Simulation summary

Task: estimate the r2SCAN result for Ru (space group Fm-3m) (under a constant hydrostatic pressure of 8 GPa, in tension along [111], other stresses relaxed, stress and strain counted from the hydrostatic state) (remark: past the first instability in r2SCAN).
Answer: shortest Ru-Ru distance (among the unstrained crystal's neighbours, at the highest stress) 2.58 Å and longest Ru-Ru distance (among the unstrained crystal's neighbours, at the highest stress) 3.00 Å

Task: estimate the r2SCAN result for Ru at the Σ27 (115)[1-10] symmetric tilt grain boundary in fcc Cu (substituting for Cu, 3.01 solute atoms per nm²) (remark: may depend on the cell's size).
Answer: shortest Ru-Ru distance 2.53 Å, shortest Ru-Cu distance 2.64 Å, Bader charge of the Ru solute -0.14 e and expansion normal to the boundary, relative to the clean one 0.03 Å